HSE06 run on monoclinic Ag2 Cd1 S2 Se1 Sn1 Te1 [Cm] finished: calculated energy gap = 0.79 eV
DD-r2SCANH run on triclinic C₁₄H₄S₁₂ [P-1] finished: calculated energy gap = 2.70 eV
evGW@r2SCAN run on C4H9NO2Se [P-1] finished: calculated energy gap = 7.64 eV
HSEsol run on orthorhombic Ir2 Mo1 Ni4 W1 [Amm2] finished: calculated energy gap = 0.00 eV
LAK run on trigonal Ge2 Ir7 Si2 [P3m1] finished: calculated energy gap = 0.00 eV
HSE06 run on MgPd6Al [P4/mmm] finished: calculated energy gap = 0.00 eV
HSE06+D3(BJ) run on triclinic C₁₇H₁₀N₅O₈S₄ [P-1] finished: calculated energy gap = 1.04 eV
SCAN0 run on monoclinic In1 Sb1 Se1 [Cm] finished: calculated energy gap = 2.23 eV
HSE03 run on Fe2PtPdNi4 [P4/mmm] finished: calculated energy gap = 0.00 eV
GAM run on trigonal Be4 Cd2 Se3 Te3 [P3m1] finished: calculated energy gap = 0.51 eV
HSE06 run on tetragonal Mo1 Pd8 [I4/mmm], -1.5% biaxial strain in the (001) plane finished: calculated energy gap = 0.00 eV
AM05 run on AgRu [Pm-3m] finished: calculated energy gap = 0.00 eV
HSE06 run on monoclinic AlNbO4 [C2/m], +1.5% shear strain between [100] and [010] finished: calculated energy gap = 5.22 eV
HSE06 run on WRu8 [I4/mmm] finished: calculated energy gap = 0.00 eV
HSE12 run on triclinic As1 N3 O2 Si4 [P1], P1 order with 42% unlike pairs finished: calculated energy gap = 4.74 eV
PBEsol+DMFT run on orthorhombic Al1 Fe1 Mn2 Nb2 [Cmcm] finished: calculated energy gap = 0.00 eV
PBEsol run on MnPt3Ni4 [P4/mmm], +1% biaxial strain in the (001) plane (remark: not the ground state) finished: calculated energy gap = 0.00 eV
DSH run on PbCd4Te5 [Imm2] finished: calculated energy gap = 2.05 eV
PBEsol run on 2H-ScCuO₂, +2.4% shear strain between [1-100] and [11-20] finished: calculated energy gap = 2.22 eV; vs measured: unstrained ScCuO2 (phase not stated): band gap = 3.5 eV
HSEsol run on orthorhombic In1 N4 Sc1 Y2 [Pmm2] finished: calculated energy gap = 1.77 eV
PBEsol+DMFT run on Co2CuAl [P4/mmm] finished: calculated energy gap = 0.00 eV
HSE06 run on rhombohedral Ni1 Pd2 Sc4 Zn1 [R-3m] finished: calculated energy gap = 0.00 eV
evGW0@r2SCAN run on monoclinic Al1 Ga1 In1 Sb3 [Cm], -3% uniaxial strain along [001] (remark: doubtful: the k-mesh, or the interpolation on it, may be too coarse) finished: calculated energy gap = 1.10 eV
HSE06+D3(BJ) run on C18H14O2S2 [P-1], at 4 GPa finished: calculated energy gap = 1.02 eV